{"formula": "orthorhombic Ba2AlSbS5", "sg": "Pnma", "xc": "r2SCAN + spin-orbit coupling", "valence spin splitting [meV]": 0.00, "valence spin splitting coefficient α [eV Å]": 0.00, "conduction spin splitting [meV]": 0.00, "conduction spin splitting coefficient α [eV Å]": 0.00}
{"formula": "CrO", "sg": "Cccm", "xc": "HSE06", "sizes of the largest moments within atomic spheres (Cr) [μB]": 2.90}
{"formula": "orthorhombic V13Rh3", "sg": "Amm2", "xc": "r2SCAN", "volume [Å³ per atom]": 13.2}
{"formula": "tetragonal Mg2CoIr5B2", "sg": "P4/mbm", "xc": "r2SCAN", "net magnetic moment [μB per atom]": 0.00}
{"formula": "orthorhombic Ba2NiSi3", "sg": "Fmmm", "xc": "r2SCAN", "mean Bader charge (Ba) [e]": 1.22, "mean Bader charge (Ni) [e]": -0.59, "mean Bader charge (Si) [e]": -0.61}
{"formula": "Cs5(AsO4)F2", "sg": "Amm2", "xc": "r2SCAN+rVV10", "hole mass (along a) [m_e]": 1.2, "hole mass (along b) [m_e]": 48}
{"formula": "orthorhombic Ca2CdBiP", "sg": "Cmc2_1", "xc": "r2SCAN+rVV10", "distance to the next valence band [eV]": 0.08}
{"formula": "monoclinic YCu2F6", "sg": "C2/m", "xc": "r2SCAN", "density [g/cm³]": 4.50}